DFT results

r²SCAN+SOC predicts that a (100)-oriented surface of WPd3 [Pmmn] (9.0-Å-thick slab) has an E_vac − EF of 5.1 eV. BEEF-vdW predicts that a (11-20)-oriented surface of Ba2ZnAl [R3m] (6.7-Å-thick slab) has an E_vac − EF of 2.8 eV. r2SCAN predicts that a (110)-oriented surface of V5W4Cr [P4/mmm] (8.5-Å-thick slab) has an E_vac − EF of 4.9 eV. GAM gives a (101)-oriented surface of BaNiAuP [P4/nmm] (7.3-Å-thick slab) an E_vac − EF of 3.6 eV. HISS gives the (100) surface of Cu8P [I4/mmm] (7.6 Å film) an E_vac − EF of 4.5 eV. HSE06 gives a neutral Se antisite on the Ga site in a sheet of Ni5GaSe2 (supercell of 32 atoms) an E_vac − EF of 4.8 eV. HSE06+D3(BJ) gives a 2D sheet of HfNbSnS6 [P312] (number of layers: 1) (remark: doubtful: the k-mesh, or the interpolation on it, may be too coarse) an E_vac − EF of 5.8 eV. PBEsol gives a (110)-oriented film of Sc2PtSn (thickness t ≈ 9 Å (ordered-cell indices)) an E_vac − EF of 3.8 eV. PBEsol predicts that a (100)-oriented surface of rutile-type CrO2 (8.8-Å-thick slab) has an E_vac − EF of 6.0 eV. HSE06 gives a (101)-oriented surface of AuCu8 [I4/mmm] (9.9-Å-thick slab) an E_vac − EF of 4.3 eV. PBEsol predicts that a (11-20)-oriented surface of ZrNb2MoN4 [P3m1] (4.5-Å-thick slab) has an E_vac − EF of 3.9 eV. PBEsol predicts that a (010)-oriented film of CrIrNi (thickness t ≈ 8 Å (ordered-cell indices)) has an E_vac − EF of 5.3 eV. HSE06 predicts that a 2D sheet of Nb3Se2 has an E_vac − EF of 4.1 eV. PBEsol predicts that a (100)-oriented surface of Sc6BiSe3 [P2_1/m] (10.0-Å-thick slab) has an E_vac − EF of 3.0 eV. r²SCAN+SOC gives a (101)-oriented surface of Ta4VGe3 [I4/mcm] (11.1-Å-thick slab) an E_vac − EF of 4.2 eV. r²SCAN+SOC predicts that a 2D sheet of Zn2In2S5 [R3m] (number of layers: 1) (remark: doubtful) has an E_vac − EF of 3.6 eV.